{"compound": "an SnS-type monolayer of Sn2STe (Sn and S above, Sn and Te below)", "system": "relaxed from a polar start", "method": "DFT (LDA)", "remark": "not checked against measurements", "lattice constant along the armchair axis [Å]": 4.441, "lattice constant along the zigzag axis [Å]": 4.212, "thickness between its outer atomic planes [Å]": 2.86, "polar displacement of the metals along the armchair axis [Å]": 0.302, "in-plane 2D polarization [pC/m]": 254, "electrostatic potential step (vacuum above minus below) [V]": 0.020}
{"compound": "monolayer SnTe in the SnS structure", "system": "ε_zigzag = +2%, armchair axis fixed, relaxed from a polar configuration", "method": "DFT-PBEsol", "remark": "not checked against measurements; it has no polar well", "lattice constant along the armchair axis [Å]": 4.473, "lattice constant along the zigzag axis [Å]": 4.563, "thickness between its outer atomic planes [Å]": 3.12, "polar displacement of the metals along the armchair axis [Å]": 0.000, "2D stress along the armchair axis (positive if tensile) [N/m]": 0.50, "2D stress along the zigzag axis (positive if tensile) [N/m]": 0.92}